Calculated properties

Formula, Space group, System, Functional, N(E) within ~0.4 eV of E_F [states/eV per atom]
Sr3AlO, Pm-3m, "neutral strontium monovacancy, supercell of 40 atoms", r²SCAN, 0.693
Mg2ZrPt3, P-3m1, -, GGA-PBEsol, 0.490
Hf2Ti5N7, R-3m, "Pb substituting for Ti (site 3 of 3), 20% Pb", r²SCAN+SOC, 0.283
Pt3Cu8, C2/m, "Al substituting for Pt (next to 11 Cu and 1 Pt), 1 in 9", r²SCAN+rVV10, 0.332
Pt2PdAl, Fmmm, -, MVS, 0.510
HfNiCuIn, P-3m1, -, SG4, 0.530
α-Ta2C, P-3m1, "Rh substituting for Ta, 1 in 18", DFT-LDA, 0.350
Zr2PbC, P63/mmc, "neutral zirconium-on-lead antisite defect, supercell of 32 atoms", HISS, 0.393
Pt8Au, I4/mmm, "substitutional gallium on the platinum site (next to 1 Au and 11 Pt), 1 out of 24", GGA-PBEsol, 1.282
anti-ThCr2Si2-type La2BiO2, -, "substitutional sulfur on the oxygen site, 1 out of 10", r²SCAN+D3(BJ), 0.176
Ti2Rh, I4/mmm, "substitutional silver on the rhodium site, 1 out of 9", GGA-PBEsol, 0.661
La2Cu3ZnAl4, P-4m2, "neutral copper-on-aluminum antisite defect (site 1 of 3), supercell of 30 atoms", GGA-PBEsol, 0.621